First-principles data

Task: estimate the PET-MAD-S 1.6 (machine-learned potential) result for Cd₂HgSSe₂ in I4̄m2, #119.
Answer: volume per atom 27.9 Å3/atom

Q: What does LDA give for palladium incorporated on the cadmium sublattice in CdAs₂ in I4₁22, #98 (site fraction 1/16) (remark: doubtful: it includes the strain energy of another functional's geometry)?
A: The substitutional energy is 0.80 eV.

Q: What does HSE06 give for the (100) surface of YPd2Au8 in C2/m (14.4 Å film) (remark: doubtful: it includes the strain energy of another functional's geometry)?
A: The surface formation energy is 1.07 J m⁻².

Q: What does r²SCAN give for the neutral manganese vacancy in MnRh₅Cu₂ in I4/mmm, #139 (supercell size: 32 atoms)?
A: The average outward displacement of the defect's nearest neighbors is -0.043 Å and the largest atomic shift in the host crystal is 0.048 Å.

Task: estimate the HISS result for the neutral arsenic self-interstitial in La₈AsTe₄S₃ in R3̄m, #166 (supercell size: 32 atoms).
Answer: density of electronic states g(E) within roughly 0.4 eV on either side of the Fermi level 0.321 states/eV per atom

Q: What does PBEsol give for a (110) film of Ba5Mg4Ga (about 9 Å thick ({110} on the underlying cubic axes), with Sn for the outermost Ga)?
A: The average distance from each atom to its closest neighbor is 3.551 Å, the separation of the outermost nuclei along the surface normal is 6.154 Å and the minimum distance d_min from a substitution site to any atom in the rest of the slab is 3.459 Å.

Task: estimate the N12-SX result for Y2Pd2Au in P4/mbm.
Answer: calculated energy gap 0.00 eV

Q: What does HSE06 give for a neutral germanium antisite on the tellurium site (site 1 of 5) in Ge₃Sb₂SeTe₅ in Cm, #8 (33-atom simulation cell, with respect to the elemental phases) (remark: doubtful: it includes the strain energy of another functional's geometry)?
A: The ΔE_f is 1.05 eV.